DFT results

With DFT (r2SCAN), we obtain for Hf5ZnSn3 (No. 193) a colour CIELAB (L*) of 75, a colour CIELAB (a*) of -3, a colour CIELAB (b*) of 3 and a colour CIELAB (C*) of 5.
With DFT (r2SCAN), we obtain for LaYPd4Al2 (No. 187) a width of hyperbolic range of 0.00 eV and a mean interband ε2 from 800 to 2500 nm of 31.
With DFT (r2SCAN), we obtain for Mg2HfZn9 (No. 166) a states at the Fermi level of 0.35 per eV per atom.
With DFT (r2SCAN), we obtain for BaGa2Sn6 (P4/mmm) a permittivity at 633 nm (ε1) of -25 and a permittivity at 633 nm (ε2) of 39.
With r2SCAN+rVV10, we obtain for C11H10N2 (P-1) a mean Bader charge (C) of 0.19 e, a mean Bader charge (H) of 0.07 e and a mean Bader charge (N) of -1.35 e.
With r2SCAN+rVV10, we obtain for K3Np2PuS6 (No. 12) a site moments (Np) of 3.62 μB and a site moments (Pu) of 4.81 μB.
With DFT (r2SCAN), we obtain for Hf2TiN3 (Immm) a plasma frequency of 5.02 eV, a rms Fermi velocity of 6.16 ×10⁵ m/s, a resistivity times mean free path of 13.5 ×10⁻¹⁶ Ω m², a lowest plasma frequency of 4.20 eV, a highest plasma frequency of 5.40 eV and a resistivity times mean free path along best axis of 11.2 ×10⁻¹⁶ Ω m².
Calculations on Li3PmBi2S6 (C2/m) with DFT (r2SCAN) yield a nearest neighbours (Li–S) of 2.64 Å, a nearest neighbours (Bi–S) of 2.80 Å and a nearest neighbours (Pm–S) of 2.82 Å.
With DFT (r2SCAN), we obtain for LaPd8In2 (No. 12) an electrons per atom (filled shells, In 5s) of 1.1, a band centre from the Fermi level (filled shells, In 5s) of -6.38 eV, an electrons per atom (filled shells, In 5p) of 2.0 and a band centre from the Fermi level (filled shells, In 5p) of -3.61 eV.
Calculations on CsMnSbCl6 (No. 149) with r2SCAN+U+rVV10 yield an energy above hull of 59 meV/atom, a density of 2.87 g/cm³ and a formation energy with spin-orbit coupling of -1.489 eV/atom.
Calculations on La8InBi5 (No. 82) with r2SCAN+rVV10 yield a calculated band gap of 0.00 eV.
With DFT (r2SCAN), we obtain for Ca2Co2AlC (No. 71) a mean Bader charge (Ca) of 1.39 e, a mean Bader charge (Co) of -1.23 e, a mean Bader charge (Al) of 1.12 e and a mean Bader charge (C) of -1.44 e.
With DFT (r2SCAN), we obtain for LaZr2Si4 (No. 71) a resistivity times mean free path along worst axis of 24.6 ×10⁻¹⁶ Ω m².
Calculations on C12H14N2O3S3 (No. 2) with r2SCAN+rVV10 yield a calculated band gap of 2.69 eV.
Calculations on CsLiUF8 (No. 82) with r2SCAN shifted to the HSE06 gap yield a refractive index at 589 nm (across c) of 1.61 and a refractive index at 589 nm (along c) of 1.65.
Calculations on Gd3ScO (No. 221) with DFT (r2SCAN) yield a states at the Fermi level per eV per atom of its element (Gd 5d) of 0.91, a states at the Fermi level per eV per atom of its element (Gd 4f) of 0.053, a states at the Fermi level per eV per atom of its element (Sc 3d) of 1.33 and a states at the Fermi level per eV per atom of its element (O 2p) of 0.053.
With DFT (r2SCAN), we obtain for LuAgS2 (No. 141) a field gradient Vzz (S) of 3.93 ×10²¹ V/m², a field gradient's asymmetry (S) of 0.15, a quadrupole coupling size (S) of 6.59 MHz and a highest NQR line (S) of 3.31 MHz.
Calculations on BaCaCdSe3 (No. 63) with hybrid DFT (HSE06) yield a calculated least direct gap of 2.74 eV, a calculated band gap with spin-orbit coupling of 2.62 eV and a calculated least direct gap with spin-orbit coupling of 2.62 eV.
Calculations on Ti4VS8 (No. 12) with DFT (r2SCAN) yield a net magnetic moment of 0.00 μB per atom.
Calculations on NiCr2V3(PO4)6 (No. 1) with r2SCAN+U shifted to the HSE06 gap yield a calculated onset above band gap of 0.01 eV, an onset of direct absorption at 10 per μm of 1.80 eV, a direct absorption at 589 nm of 0.75 per μm and an efficiency of an ideal solar cell 0.5 μm thick by direct absorption of 17.4 %.
Calculations on YMg2Au4Sn (No. 166) with DFT (r2SCAN) yield a field gradient Vzz (Y) of -1.97 ×10²¹ V/m², a field gradient's asymmetry (Y) of 0.00, a field gradient Vzz (Mg) of 1.96 ×10²¹ V/m², a field gradient's asymmetry (Mg) of 0.00, a quadrupole coupling size (Mg) of 9.45 MHz and a highest NQR line (Mg) of 2.84 MHz.
With DFT (r2SCAN), we obtain for LaPdP (No. 194) an interband ε2 (0.5 eV) of 2.2, an interband ε2 (0.75 eV) of 1.7, an interband ε2 (1 eV) of 2.8, an interband ε2 (1.25 eV) of 5.9, an interband ε2 (1.5 eV) of 13 and an interband ε2 (2 eV) of 22.
Calculations on ZrRhCu2 (No. 139) with DFT (r2SCAN) yield a unscreened plasma energy of free electrons of 4.74 eV, a least unscreened plasma energy over polarisations of 3.82 eV, a lowest plasmon of 15.12 eV, a sunlight absorbed by an opaque piece of 48 %, a daylight through a 10 nm film of 16 % and a width of hyperbolic range of 0.00 eV.
Calculations on IrSbAs (P21/c) with r2SCAN + SOC yield a valence spin splitting of 0.00 meV, a valence spin splitting coefficient α of 0.00 eV Å, a conduction spin splitting of 0.00 meV and a conduction spin splitting coefficient α of 0.00 eV Å.
With DFT (r2SCAN), we obtain for BaMgAl (Pnma) an absorption of a small sphere in water (400 to 700 nm) of 18 μm²/μm³ and an absorption of a small sphere in water (700 to 1350 nm) of 6.2 μm²/μm³.
Calculations on ordered CdSe0.5S0.5 (No. 156) with r2SCAN+rVV10 yield an electron mass (in the ab plane) of 0.14 m_e and an electron mass (along c) of 0.13 m_e.
With DFT (r2SCAN), we obtain for CsPb2F7 (No. 65) a wavelength (dip in reflectance) of 530 nm and a reflectance (dip in reflectance) of 2 %.
With DFT (r2SCAN), we obtain for Zr2TiAuC (P4/mmm) a bulk modulus of 165 GPa.
With DFT (r2SCAN), we obtain for Nb3Rh2Ir3 (No. 47) a states at Fermi level with spin-orbit coupling of 0.76 per eV per atom and a cohesive energy with spin-orbit coupling of 6.66 eV/atom.
Calculations on Ni6PtGa (No. 187) with DFT (r2SCAN) yield a net magnetic moment of 0.47 μB per atom.
With r2SCAN+U, we obtain for Cs2Pu2O7 (C2/m) a net magnetic moment of 0.00 μB per atom.
With DFT (r2SCAN), we obtain for Sr3Te4O11 (No. 2) a hole mass (at 24° from [101]) of 2.7 m_e, a hole mass (at 18° from [110]) of 12 m_e and a hole mass (at 11° from [011]) of 22 m_e.